Simulation summary

Compound; Space group; Case; Theory; Remark; Result
BaGe2P2; C2/m; -; r²SCAN+rVV10; doubtful: differences from other cells or methods may come from unequal k-meshes, smearings or other settings; highest zone-centre vibration of the computed cell 303.6 cm⁻¹
SrMg2P2; P-3m1; -; DFT-r2SCAN; -; highest zone-centre vibration of the computed cell 312.5 cm⁻¹
Nb3Ru; P4/mmm; -; PET-OMAD-S (machine-learned potential); -; highest zone-centre vibration of the computed cell 231.5 cm⁻¹
Ag2Al2STe2Se; C2; -; DFT-HSE06; -; "highest zone-centre vibration of the computed cell 404.4 cm⁻¹; energy of mixing from Ag2Al2STe3 and Ag2Al2SSe3 in the C2 structure 9.958 meV/atom"
AuCrS2; R-3m; -2% biaxial strain in the (10-10) plane; DFT-r2SCAN; -; "highest zone-centre vibration of the computed cell 452.0 cm⁻¹; largest spin moment on one atom 2.844 μB; energy relative to the unstrained cell 11.66 meV/atom; mean in-plane stress, positive in tension -4.922 GPa"
wurtzite SiGe; -; -; GFN1-xTB (tight binding); -; "highest zone-centre vibration of the computed cell 332.9 cm⁻¹; energy of mixing from Si and Ge in the P63/mmc structure -49.62 meV/atom"
RbBiO2; C2/c; -; DFT-r2SCAN; -; highest zone-centre vibration of the computed cell 553.7 cm⁻¹
SrCaSb2N2; Pm; -; DFT-PBEsol; -; "highest zone-centre vibration of the computed cell 641.7 cm⁻¹; energy of mixing from CaSbN and SrSbN in the P21/m structure 22.59 meV/atom"